First-principles data

* Y8Ge3TeSe4 (R-3m), I substituting for Se (site 1 of 2), 1 in 8: PBEsol substitution energy 2.34 eV
* Ti2GaC MAX phase (P63/mmc, #194), point defect W_Ga, 1-in-8 replacement: SevenNet-l3i5 (machine-learned potential) substitution energy 2.43 eV
* FePSe (P21/c, #14), point defect Te_P, 1-in-12 replacement: r2SCAN+rVV10 (remark: doubtful: it includes the strain energy of another functional's geometry) substitution energy 1.17 eV
* InAl2As3 (Cc, #9), point defect Ti_Al (site 1 of 2), 1-in-12 replacement: LDA (remark: doubtful: it includes the strain energy of another functional's geometry) substitution energy 1.10 eV
* HgGa4Sb4Se (Cm, #8), point defect S_Sb (site 4 of 4), 1-in-12 replacement: PBEsol (remark: doubtful) substitution energy 0.04 eV
* Nb5Te4 (I4/m, #87), point defect Pb_Nb (12-fold site), 1-in-15 replacement: WC (remark: doubtful: it includes the strain energy of another functional's geometry) substitution energy 2.61 eV
* YPdAs (P31m, #157), point defect Al_As (next to 3 Pd and 6 Y), 1-in-9 replacement: PET-MAD-S 1.6 (machine-learned potential) substitution energy 1.80 eV
* calcium pyrotantalate (C2/m, #12), point defect Nb_Ta, 1-in-6 replacement: r²SCAN substitution energy 0.54 eV
* Pd3Bi (Pmma), Si substituting for Bi (site 2 of 2), 1 in 8: PBEsol substitution energy -0.42 eV
* SrTa4O11 (P6322, #182), point defect Fe_Ta (site 2 of 2), 1-in-8 replacement: HSE06 (remark: doubtful) substitution energy 8.90 eV
* nickel monosilicide (Pmmn, #59), point defect Ga_Ni, 1-in-16 replacement: HSE06 substitution energy 3.32 eV
* Fe11Si5 (Pm-3m), Os substituting for Fe (next to 3 Fe and 5 Si), 1 in 22: PET-OMat-S (machine-learned potential) substitution energy 0.61 eV